Computed values

| Compound | Symmetry | System | Method | Remark | Result |
|---|---|---|---|---|---|
| Mg3ZnTi2Si2O12 | P1 | - | r2SCAN | - | average volume per atom 10.9 A^3/atom |
| Pt5Ni4Co | P4/mmm | +1.8% shear strain between [110] and [001] | PET-OMat-S (machine-learned potential) | - | strain energy 1.501 meV atom⁻¹; shear stress σs 1.997 GPa |
| Fe10CoPd | C2/m | -1% axial strain in the [010] direction | PET-OMat-S (machine-learned potential) | - | strain energy 0.507 meV atom⁻¹; uniaxial stress (+ tensile, − compressive) -1.320 GPa |
| CsKReBr6 | F-43m | - | PBEsol+SOC | not the ground state | total magnetic moment per atom 0.32 Bohr magnetons per atom |